amorphous In-Zn mixed oxide with a molar In-to-Zn ratio of 5:1, In atom (bonded to 5 O at 2.11 to 2.22 Å), pristine structure from quench run 7
functional: r²SCAN with semicore states
remark: such values missed their lab check, which had only other elements; a learned potential made the glass
¹¹⁵In nuclear quadrupole coupling constant (C_Q): 131 MHz

amorphous In-Ga-Zn-O (In:Ga:Zn = 3:1:2), In atom (bonded to 6 O; 2.37 Å from the defect) at interstitial H (charge +1; as a hydroxyl; nearest metals In at 2.4 Å, In at 2.4 Å, Ga at 2.4 Å, Zn at 2.6 Å and Zn at 3.2 Å)
functional: r2SCAN
remark: such values missed their lab check, which had only other elements; a learned potential made the glass
¹¹⁵In nuclear quadrupole coupling constant (C_Q): 169 MHz
quadrupolar asymmetry: 0.72

amorphous In-Ga mixed oxide with a molar In-to-Ga ratio of 3:1, In atom (bonded to 5 O; 2.86 Å from the defect) at interstitial H (charge +1; as a hydroxyl; nearest metals In at 2.6 Å, Ga at 2.6 Å, Ga at 2.7 Å, In at 2.9 Å and In at 2.9 Å)
functional: HSE06 on r²SCAN geometries
remark: such values missed their lab check, which had only other elements; a learned potential made the glass
¹¹⁵In nuclear quadrupole coupling constant (C_Q): 155 MHz

amorphous In-Ga-Zn oxide (In:Ga:Zn = 2:1:2), In atom (bonded to 4 O at 1.99 to 2.10 Å), defect-free, quenched sample 7
functional: r²SCAN with semicore states
remark: such values missed their lab check, which had only other elements; a learned potential made the glass
¹¹⁵In nuclear quadrupole coupling constant (C_Q): -321 MHz

In2O3 (amorphous), In atom (bonded to 6 O; 3.04 Å from the defect) at an O vacancy holding one H (charge +1; as H on metal; the missing O was bonded to 4 In; nearest metals In at 2.3 Å, In at 2.4 Å, In at 2.5 Å, In at 2.5 Å and In at 3.0 Å)
functional: r2SCAN
remark: such values missed their lab check, which had only other elements; a learned potential made the glass; the sign means little, as η is near 1
¹¹⁵In nuclear quadrupole coupling constant (C_Q): 174 MHz
quadrupolar asymmetry: 0.98

amorphous In-Ga-Zn oxide (In:Ga:Zn = 5:1:3), In atom (with a share of the trapped electrons; neighbours O at 2.12, 2.13, 2.15 and 2.36 Å; nearest metal In at 2.90 Å; 1.72 Å from the defect) at an O vacancy holding one H (charge -1; as H on metal; the missing O was bonded to 4 In; nearest metals In at 1.7 Å, In at 1.8 Å, In at 2.2 Å, In at 2.4 Å and Zn at 3.2 Å)
functional: r2SCAN
remark: such values missed their lab check, which had only other elements; a learned potential made the glass; it may ionize in a larger cell; metals trap two of the electrons, and in HSE06 such forms are almost never as stable as charge +1
¹¹⁵In nuclear quadrupole coupling constant (C_Q): -187 MHz
quadrupolar asymmetry: 0.46

amorphous In-Ga oxide (In:Ga = 2:1), In atom (bonded to 6 O; 2.90 Å from the defect) at interstitial H (charge -1; as a hydroxyl; nearest metals In at 2.6 Å, In at 2.6 Å, In at 2.8 Å, In at 2.9 Å and In at 3.3 Å)
functional: HSE06 on r²SCAN geometries
remark: such values missed their lab check, which had only other elements; a learned potential made the glass; metals trap two of the electrons, and in HSE06 such forms are almost never as stable as charge +1
¹¹⁵In nuclear quadrupole coupling constant (C_Q): -234 MHz

amorphous In-Zn oxide (In:Zn = 2:1), In atom (bonded to 5 O; 3.73 Å from the defect) at interstitial H (charge +1; as a hydroxyl; nearest metals Zn at 2.4 Å, Zn at 2.5 Å, In at 2.6 Å, Zn at 2.6 Å and Zn at 3.0 Å)
functional: HSE06 on r²SCAN geometries
remark: such values missed their lab check, which had only other elements; a learned potential made the glass
¹¹⁵In nuclear quadrupole coupling constant (C_Q): 309 MHz

amorphous In-Ga-Zn-O (In:Ga:Zn = 10:1:1), In atom (bonded to 5 O at 2.06 to 2.29 Å), pristine structure from quench run 5
functional: LAK on r²SCAN geometries
remark: such values missed their lab check, which had only other elements; a learned potential made the glass
¹¹⁵In nuclear quadrupole coupling constant (C_Q): 238 MHz

amorphous In-Ga mixed oxide with a molar In-to-Ga ratio of 1:1, In atom (bonded to 5 O; 3.71 Å from the defect) at an O vacancy (charge +2; the missing O was bonded to 1 In and 2 Ga; nearest metals Ga at 1.8 Å, In at 1.9 Å, Ga at 2.9 Å, Ga at 3.2 Å and In at 3.7 Å)
functional: LAK on r²SCAN geometries
remark: such values missed their lab check, which had only other elements; a learned potential made the glass
¹¹⁵In nuclear quadrupole coupling constant (C_Q): 158 MHz